DFT results

At the PBEsol level, SnGe9 (Imm2) (+2.25% uniaxial strain along [100], other dimensions held) shows a mean nearest-neighbour distance of 2.489 Å, a minimum first-shell distance around Ge of 2.472 Å and a longest Ge–X distance (X = first-shell neighbor) of 2.641 Å.
According to LDA, VO2 (P42/mnm) (on the lattice of NbO2) has a mean nearest-neighbour distance of 1.924 Å and an average nearest-neighbor distance at the 6-coordinate V site of 2.008 Å.
According to PBEsol, perovskite CsCdF3 (in the CsHgF3 lattice) has a mean nearest-neighbour distance of 2.479 Å and an average nearest-neighbor distance at the 6-coordinate Cd site of 2.290 Å.
According to PBEsol, ZnLa2O4 (I4/mmm) (+3.38% shear strain between [110] and [001]) has a mean nearest-neighbour distance of 2.134 Å, a minimum first-shell distance around La of 2.275 Å and a longest La–X distance (X = first-shell neighbor) of 2.275 Å.
According to PBEsol, ordered Sc0.75Ga0.25N (Pmmm) (in the Sc3InN4 lattice) has a mean nearest-neighbour distance of 2.241 Å and an average nearest-neighbor distance at the 6-coordinate Ga site of 2.243 Å.
According to PBE, LaAs (Fm-3m) (in the LaSb lattice) has a mean nearest-neighbour distance of 3.273 Å and an average nearest-neighbor distance at the 6-coordinate As site of 3.273 Å.
At the PBEsol level, InGa4AlN6 (Cm) (+2% biaxial strain in the (010) plane, other dimensions held) shows a mean nearest-neighbour distance of 1.967 Å, a minimum first-shell distance around Ga of 1.948 Å and a longest Ga–X distance (X = first-shell neighbor) of 2.042 Å.
According to PBE+D3(BJ), HfSnS4 (P2/m) (+3% biaxial (100) strain at constant perpendicular cell length) has a mean nearest-neighbour distance of 2.576 Å, a minimum first-shell distance around S of 2.562 Å and a longest S–X distance (X = first-shell neighbor) of 2.656 Å.
At the PBE level, a two-dimensional (2D) nanosheet of GaS (biaxial in-plane strain ε = +4.5%) shows a mean nearest-neighbour distance of 2.409 Å, a thickness between the outermost atoms of 4.499 Å, a minimum first-shell distance around S of 2.409 Å and a longest S–X distance (X = first-shell neighbor) of 2.409 Å.
At the PBE level, a two-dimensional (2D) nanosheet of ordered In0.5Ga0.5Se (+0.8% uniaxial strain along the shortest lattice vector) shows a mean nearest-neighbour distance of 2.591 Å, a thickness between the outermost atoms of 5.114 Å, a minimum first-shell distance around Se of 2.539 Å, a longest Se–X distance (X = first-shell neighbor) of 2.646 Å and a transverse in-plane strain ε_trans of -0.207 %.
According to PBEsol, AgAlSeS (I212121) (-3% biaxial (001) strain at constant perpendicular cell length) has a mean nearest-neighbour distance of 2.316 Å, a minimum first-shell distance around Al of 2.239 Å and a longest Al–X distance (X = first-shell neighbor) of 2.352 Å.
According to PBEsol, a two-dimensional (2D) nanosheet of NbOS (biaxial in-plane strain ε = +1.2%) has a mean nearest-neighbour distance of 2.216 Å, a thickness between the outermost atoms of 2.683 Å, a minimum first-shell distance around Nb of 2.093 Å and a longest Nb–X distance (X = first-shell neighbor) of 2.093 Å.
According to PBEsol, Ga2AsCl (Pmn21) (+2% biaxial (001) strain at constant perpendicular cell length) has a mean nearest-neighbour distance of 2.440 Å, a minimum first-shell distance around Cl of 2.500 Å and a longest Cl–X distance (X = first-shell neighbor) of 2.594 Å.
At the PBEsol level, a sheet of HfPtSeSTe2 (on the lattice of HfZrSeSTe2) shows a mean nearest-neighbour distance of 2.576 Å, a thickness between the outermost atoms of 3.588 Å and an average nearest-neighbor distance at the 6-coordinate Pt site of 2.565 Å.
At the LDA level, LaAlSi (I41md) (+2.4% biaxial (001) strain at constant perpendicular cell length) shows a mean nearest-neighbour distance of 2.707 Å, a minimum first-shell distance around La of 3.244 Å and a longest La–X distance (X = first-shell neighbor) of 3.309 Å.
At the PBE+D3(BJ) level, MoReS2Te2 (P3m1) (-4.5% biaxial strain in the (0001) plane, other dimensions held) shows a mean nearest-neighbour distance of 2.485 Å, a minimum first-shell distance around S of 2.342 Å and a longest S–X distance (X = first-shell neighbor) of 2.371 Å.
At the PBEsol level, GeSi11 (P3m1) (in the PbSi11 lattice) shows a mean nearest-neighbour distance of 2.395 Å and an average nearest-neighbor distance at the 4-coordinate Ge site of 2.422 Å.
According to PBE, Ag2O (P-3m1) (in the Ag2F lattice) has a mean nearest-neighbour distance of 2.394 Å and an average nearest-neighbor distance at the 6-coordinate O site of 2.394 Å.
At the PBE level, a two-dimensional (2D) nanosheet of AgBP2S6 (biaxial in-plane strain ε = -0.75%) shows a mean nearest-neighbour distance of 2.044 Å, a thickness between the outermost atoms of 3.588 Å, a minimum first-shell distance around P of 1.979 Å and a longest P–X distance (X = first-shell neighbor) of 2.191 Å.
At the PBE level, LiCa2BiO4 (P4/mmm) (in the LiCa2InO4 lattice) shows a mean nearest-neighbour distance of 2.143 Å and an average nearest-neighbor distance at the 4-coordinate Bi site of 2.043 Å.
According to PBEsol, ordered SrHf0.5Ti0.5O3 (P4/mmm) (in the Sr2HfZrO6 lattice) has a mean nearest-neighbour distance of 2.186 Å and an average nearest-neighbor distance at the 6-coordinate Ti site of 2.029 Å.
At the r²SCAN level, NaY2FeO6 (R-3) (+3% strain along [0001], no Poisson relaxation) shows a mean nearest-neighbour distance of 1.971 Å, a minimum first-shell distance around O of 1.857 Å and a longest O–X distance (X = first-shell neighbor) of 1.857 Å.
According to r²SCAN, InGa2N3 (P63mc) (+3% strain along [11-20], no Poisson relaxation) has a mean nearest-neighbour distance of 1.986 Å, a minimum first-shell distance around Ga of 1.939 Å and a longest Ga–X distance (X = first-shell neighbor) of 2.035 Å.
According to PBEsol, ordered Ge0.25Si0.75O2 (Immm) (+6.75% [010]/[100] shear strain) has a mean nearest-neighbour distance of 1.771 Å, a minimum first-shell distance around Si of 1.716 Å and a longest Si–X distance (X = first-shell neighbor) of 1.866 Å.
According to PBEsol, Pb3SnNb2O9 (P4/mmm) (in the Pb3SnTi2O9 lattice) has a mean nearest-neighbour distance of 2.143 Å and an average nearest-neighbor distance at the 6-coordinate Nb site of 1.985 Å.
According to PBE+D3(BJ), WMoTe4 (P21/m) (+2.25% shear strain between [100] and [010]) has a mean nearest-neighbour distance of 2.734 Å, a minimum first-shell distance around Mo of 2.701 Å and a longest Mo–X distance (X = first-shell neighbor) of 2.912 Å.
At the PBEsol level, ordered Cd0.6Zn0.4S0.6Se0.4 (R3m) (-4.5% strain along [1-100], no Poisson relaxation) shows a mean nearest-neighbour distance of 2.389 Å, a minimum first-shell distance around Se of 2.417 Å and a longest Se–X distance (X = first-shell neighbor) of 2.592 Å.
At the PBE+D3(BJ) level, HfCl4 (P2/c) (+1% uniaxial strain along [001], other dimensions held) shows a mean nearest-neighbour distance of 2.386 Å, a minimum first-shell distance around Cl of 2.317 Å and a longest Cl–X distance (X = first-shell neighbor) of 2.647 Å.
According to PBE, ordered PbHf0.5Zr0.5O3 (P4/mmm) (in the Pb2HfTiO6 lattice) has a mean nearest-neighbour distance of 2.193 Å and an average nearest-neighbor distance at the 6-coordinate Zr site of 2.037 Å.
According to PBEsol, AgAl (R-3m) (-3% uniaxial strain along [1-100], other dimensions held) has a mean nearest-neighbour distance of 2.739 Å, a minimum first-shell distance around Ag of 2.739 Å and a longest Ag–X distance (X = first-shell neighbor) of 2.915 Å.
At the PBEsol level, Y3Si2Br (P-3m1) (in the Y3Si2I lattice) shows a mean nearest-neighbour distance of 2.883 Å and an average nearest-neighbor distance at the 6-coordinate Br site of 3.216 Å.
At the PBEsol level, ordered Hf0.5Zr0.5O2 (P21) (+3.6% biaxial (010) strain at constant perpendicular cell length) shows a mean nearest-neighbour distance of 2.087 Å, a minimum first-shell distance around O of 2.049 Å and a longest O–X distance (X = first-shell neighbor) of 2.373 Å.